formula & symmetry & system & functional & remark & result \\
\hline
Pca2₁ Hf0.5Zr0.5O2 with 6.25% Ce on the cation sites & - & (001) film, -1% biaxial strain, Hf15Zr15Ce2O64 SQS cell, homogeneous polarization switching with polar and spacer layers interchanged & LDA & not checked against measurements & ΔE_sw (switching barrier) 42.6 meV per formula unit; energy offset of the reversed-polarization state from the starting state, without dopant migration -0.4 meV per formula unit; P_s along c (ΔP/2) 56.0 μC/cm2 \\
methylated amorphous SiO2 (a model of SiOCH), with 2.8 Si-CH3 and 1.4 OH per nm² & - & reaction O-H* + SiMe2(C2H4CF3)(NMe2) → O-SiMe2(C2H4CF3)* + HNMe2 (SiMe2(C2H4CF3)(NMe2) = (dimethylamino)dimethyl(3,3,3-trifluoropropyl)silane), 1.45 nm² cell & optB88-vdW//r2SCAN+rVV10 & r2SCAN+rVV10 missed its lab check on barriers; one patch of a glass that a learned potential made; the slab may have a lower form & activation energy E_a referenced to the adsorbed state 0.44 eV; apparent barrier (transition state vs. separated reactants) -0.72 eV \\
Co–Ta pair (neutral atoms, isolated) & - & lowest electronic state found, relative to the separated-atom limit & scalar-relativistic ωB97M-V & not checked against measurements & V(r = 0.7 Å) 689.7 eV; V(r = 0.8 Å) 380.2 eV; V(r = 0.9 Å) 216.4 eV \\
a-InGaO (In:Ga = 1:1) & - & In atom (bonded to 5 O; to 6 O without the defect; 3.68 Å from the defect) at interstitial H (charge -1; as H on metal; nearest metals Ga at 1.7 Å, In at 2.0 Å, Ga at 3.3 Å, In at 3.3 Å and In at 3.4 Å) & HSE06 on r2SCAN geometries & such values missed their lab check, which had only other elements; a learned potential made the glass; usually not the lowest form at this charge & ¹¹⁵In quadrupole coupling C_Q (eQV_zz/h) 265 MHz \\
indium gallium zinc oxide & P2/m, No. 10 & vacancy-Hf pair (V_Ga–Hf_In), Ga and Zn ordered in rows, charge -1, spin 1/2, on the In site with 6 O at a mean 2.19 Å, about C1 symmetry, nucleus: Zn with 4 O at 1.95 to 2.00 Å, 1.96 Å from the atom with the most spin, the lower in isotropic coupling's size of 2 such & DD-PBE0 on HSE06 geometries & - & C_Q(⁶⁷Zn) 11.4 MHz; ∫(ρ↑ − ρ↓) dV over the atom's Voronoi cell 0.007 electrons \\
aqueous cleavage of the Ge-O bond of Ge(OH)3-OSiH3 (a cluster model of SiGe's oxide) by HF2⁻ with NH4⁺ & - & 3 additional explicit water molecules, 1 M preassociated etchant, associative pathway & r2SCAN-D4/SMD//B3LYP-D4 & this method missed its lab check & free energy of the pre-reaction complex with respect to the isolated reactants at 25 °C 7.1 kJ/mol; ΔG_TS1 relative to the sum of the isolated reactants (Ge–F bond making, T = 25 °C) 24.1 kJ/mol; relative Gibbs energy of intermediate 1 (adduct, 25 °C, separated reactants = 0) -0.9 kJ/mol; free energy of intermediate 2 (an adduct) with respect to the isolated reactants at 25 °C 10.3 kJ/mol; Gibbs energy ΔG of the post-reactive complex relative to the reactants at infinite separation (25 °C) -13.2 kJ/mol \\
perovskite SrHfO3 with 1 Hf replaced by Ta and 1 O by N in a supercell of 8 formula units & - & most favorable arrangement found, cell and ions relaxed, space group P1, referred to pseudo-cubic axes a ≤ b ≤ c & r2SCAN+rVV10 & this method missed its lab check; the cell is polar, so this may be a frozen ferroelectric's response & soft-mode wavenumber along a 196 1/cm; soft-mode frequency along the b axis 200 1/cm; soft-mode wavenumber along c 200 1/cm; soft-mode fraction of the ionic dielectric constant along a 0.37; Δε_soft/ε_ion along b 0.11; soft-mode share of the c-axis lattice permittivity 0.20 \\
disilicon dinitride oxide & Cmc2_1, No. 36 & antisite O on the N sublattice (O_N), charge -2, spin 1/2, about C1 symmetry, nucleus: Si with 2 O at 1.71 to 1.75 Å and 2 N at 1.75 to 1.81 Å, 2.83 Å from the atom with the most spin & HSE06 & this charge is never the stable one; the isotropic part lacks core polarization & isotropic ²⁹Si hyperfine parameter A_iso -327 MHz; b(²⁹Si) (A∥ = a + 2b) -19.9 MHz \\
Ti-site-substituted SrTiO3 in the perovskite structure (1 Zr per 4 f.u.) & - & fully relaxed, space group P1 & r2SCAN+rVV10 & not checked against measurements; its symmetry isn't settled & effective coordination number of Zr 6; largest Zr displacement magnitude u_max from ideal positions 0.03 Å; average length of the bonds to titanium 1.949 Å; shortest Ti bond length 1.852 Å; effective coordination number of Ti 5.7; largest Ti displacement magnitude u_max from ideal positions 0.13 Å \\
nitrogen vacancy near the Si4O5N2/Si(001) interface & - & 4.1 Å deep in amorphous Si4O5N2 measured from interface 1, site bonded to 3 Si atoms, Fermi level at the VBM of Si, N2 molecules as reservoir & HSE06 & one site in one model; the defect moves or rebonds away from this site; includes a wider rearrangement of the stack; not checked against measurements & formation energy (q = +1) 3.79 eV \\
O interstitial defect in amorphous Ga2O3 & - & where at net charge 0 the defect is a peroxide dumbbell, its two O ends bound to Ga at 1.93/1.96 Å and 2.03/2.12 Å respectively & r2SCAN & a learned potential made the glass; not checked against measurements, and a related check on crystals missed; the RPA puts such levels lower in energy; one site in one model & (0/−2) transition level below the conduction band 1.57 eV \\
RhAl & Pm-3m & randomly placed Al atoms on Rh sites, 11.8 per 100 lattice sites, or 24% of the Rh sites & r2SCAN on PBEsol geometries & a cell changed shape, which a film might not allow & g(E_F), electronic density of states per atom at the Fermi level 0.35 states/(eV atom) \\
beta-Si3N4 & P63/m & O on N's site, charge -2, spin 1/2, on the N site with 3 Si at a mean 1.74 Å, about C1 symmetry, nucleus: N with 3 Si at 1.73 to 1.78 Å, 1.78 Å from the atom with the most spin & HSE06 & this charge is never the stable one & isotropic part of the nitrogen-14 hyperfine tensor 42.3 MHz; dipolar hyperfine coupling T of ¹⁴N (A∥ = A_iso + 2T) 2.05 MHz; e²Qq/h (¹⁴N) -2.16 MHz; EFG asymmetry (V_xx − V_yy)/V_zz 0.20; ∫(ρ↑ − ρ↓) dV over the atom's Voronoi cell 0.060 electrons; atomic s spin population ρ_s (PAW sphere) 0.013 electrons \\
TiSi & Pnma & free-standing 0.56 nm diameter [010] nanowire, 6 atoms per repeat, as Ti3Si3 & r2SCAN & - & N_broken/N_bulk for bonds no longer than 3.08 Å in the ideal cut 46 %; fraction of atoms with CN < CN_bulk in the ideal bulk-truncated structure 100 % \\
Ir(111) surface step O3(a) → O2(a) + O(a) (1.2 MeCp/nm² preadsorbed) & - & A = 1.61 nm² & r2SCAN+rVV10//rev-vdW-DF2 & not checked against measurements; an adsorbed state may be short-lived; it may split as it lands & reaction energy at infinite separation of the adsorbed species -2.28 eV \\
gaseous La(SH)3 & - & name: tris(sulfanyl)lanthanum & ωB97M-V//ωB97X-D3(BJ) & - & proportion of La 5d character in the extra electron's orbital in the optimised anion structure 49 %; proportion of La 6s character in the extra electron's orbital in the optimised anion structure 38 %; contribution from outside the free atoms' occupied shells to the extra electron's orbital in the optimised anion 10 %; r_rms of the extra electron's orbital in the relaxed anion 2.4 Å \\
Al2O3/GaN(0001) & - & O atom (bonded to 2 Al at 1.80 to 1.81 Å and 1 Ga at 2.05 Å; 1.5 Å from the defect's centre; 0.8 Å into the amorphous Al2O3 from the interface at the Ga face (0001) of GaN) at an O vacancy (charge +2; 0.8 Å into the amorphous Al2O3 from the interface at the Ga face (0001) of GaN) in a stack & PBEsol ΔSCF on HSE06 geometries & atoms' shifts narrowly missed their lab check; one small model of the interface; the glass has partly ordered; includes a wider rearrangement of the stack & O 1s BE shift (reference: mean peak position inside the amorphous Al2O3, defect absent) 0.66 eV; initial-state part of ΔE_B(O 1s) w.r.t. the mean E_B of interior sites in amorphous Al2O3 with the defect absent 1.39 eV; total minus initial-state O 1s BE shift, both measured from the mean line inside the amorphous Al2O3 with the defect absent -0.73 eV \\
Be–Hf pair (neutral atoms, isolated) & - & lowest electronic state found, relative to the separated-atom limit & scalar-relativistic Hartree-Fock & not checked against measurements & V(r = 0.45 Å) 636.2 eV; V(r = 0.5 Å) 464.7 eV; V(r = 0.6 Å) 264.0 eV \\
aluminum(III) oxide & - & Al PKA, corundum lattice, 190-atom box at 0 K, struck atom with 6 bonds to O, knock-on direction tilted roughly 3° from [11-20], 29° from heading straight at a bonded atom, Al atom 4.8 Å ahead lying 0.2 Å off the initial line of flight & r2SCAN molecular dynamics & not checked against measurements & E_stored (relaxed defects, E_PKA = 42.8 eV) 6.00 eV \\
gas-phase reaction e + Cu(OH) → Cu⁺ + OH + 2e & - & - & PBE0-D3(BJ)//ωB97X-D3(BJ) & not checked against measurements & 0 K thermochemical threshold energy 10.91 eV \\
bare CoSi2(111), ending in a Si-Co-Si trilayer & - & Cl atom (bonded to Ti, and to Si of the surface; one of 2 alike) of intact adsorbed TiCl4, coverage 0.91 per nm² & r2SCAN+rVV10 & at best metastable, as a reacted form is lower & d(Cl–Ti) 2.47 Å; Cl(adsorbate)-Si(surface) bond distance 2.25 Å; Δz above the uppermost heavy atom of the adsorbate-free surface 2.1 Å \\
H interstitial near the amorphous HfO2/amorphous InGaZn4O7 interface & - & site in a-HfO2 at 5.8 Å from interface no. 2, bound to 1 O in the +1 state and to 2 Hf in the -1 state, Fermi energy at the a-InGaZn4O7 valence band edge, vs. H2 molecules & r2SCAN & one site in one model; its depth differs with its charge; not checked against measurements & formation energy (q = +1) -2.51 eV \\
Pca2₁ Hf0.5Zr0.5O2 with 6.25% Ti on the cation sites & - & (001) film, biaxial strain ε = -1%, one quasi-random cation arrangement in a Hf15Zr15Ti2O64 cell & r2SCAN+rVV10 & - & average Born effective charge of Ti 5.21 e; average Born effective charge of Hf 5.27 e; average Born effective charge of Zr 5.36 e; average Born effective charge of O -2.65 e \\
triply charged cation [In(NH3)(H2O)5]³⁺ in water & - & oct., spin mult. 1 & ωB97M-V/SMD//B3LYP-D4 with no outer waters & - & energy of the highest occupied molecular orbital -12.706 eV; lowest unoccupied MO energy (orbital may be spatially diffuse) -0.199 eV; solvation free energy (continuum model) -1935.2 kJ/mol; dipole moment in the center-of-mass frame 4.77 D \\